Calculated properties

Formula	Symmetry	Method	Formation energy [eV/atom]
trigonal Ba4Y3AgAl4O15	No. 156	r2SCAN	-3.22
K2C2	I41/acd	HSE06	0.25
ZnGa2SnAs4	I-42m	HSE06	-0.35
BaSm2PdO5	P4/mbm	r2SCAN	-2.92
tetragonal ordered Mg0.5Zn0.5P2	No. 76	HSEsol	-0.36
tetragonal Hf2TiN3	No. 139	r2SCAN	-1.90
Zn8Si18O41(BO3)2	C2	r2SCAN	-2.67
tetragonal CuPd4O5	No. 84	r2SCAN+U	-0.70
tetragonal Nb3MoC3H	No. 123	r2SCAN	-0.43
orthorhombic LaAuTe	No. 62	PBEsol	-1.11
rhombohedral InRhS3	No. 161	r2SCAN+rVV10	-0.62
orthorhombic TlAsO2	No. 57	r2SCAN	-1.08
In5GaO8	F-43m	r2SCAN+rVV10	-1.69
ScGa2RhO6	R-3m	r2SCAN	-2.19
orthorhombic LaScO3	-	HSE06	-3.68
tetragonal Al2IrO6	No. 136	r2SCAN	-2.13